## CoF$_{4}$Li (space group P2$_{1}$/c), ε_[100] = -3%, uniaxial
GGA-PBE results
remark: not the ground state
distance from F to its farthest first-shell neighbor: 2.021 Å
average transverse strain: 0.815 %

## CsRbBi2F8 (space group P2/m), +1% biaxial strain in the (010) plane
GGA-PBEsol results
distance from F to its farthest first-shell neighbor: 2.603 Å
ε$_{zz}$ (z normal to the (010) plane): -0.846 %

## AuF$_{6}$O$_{2}$ (space group P$\bar{1}$), under biaxial strain of +4.5% in the (001) plane
r2SCAN+D3(BJ) results
distance from F to its farthest first-shell neighbor: 1.922 Å

## KCrF$_{3}$ (potassium chromium trifluoride) (space group C2/m), under biaxial strain of -2.4% in the (001) plane
GGA-PBE results
distance from F to its farthest first-shell neighbor: 2.009 Å
ε$_{zz}$ (z normal to the (001) plane): 3.113 %

## CdZnF4 (space group Cmmm), at 3 GPa
GGA-PBEsol results
distance from F to its farthest first-shell neighbor: 2.204 Å
volume change: -2.816 %

## CoF$_{4}$Pd (space group Cmmm), under biaxial strain of +1% in the (001) plane
GGA-PBE results
distance from F to its farthest first-shell neighbor: 2.247 Å
ε$_{zz}$ (z normal to the (001) plane): -1.118 %

## Cd2ZnF6 (space group Immm)
rev-vdW-DF2 results
distance from F to its farthest first-shell neighbor: 2.845 Å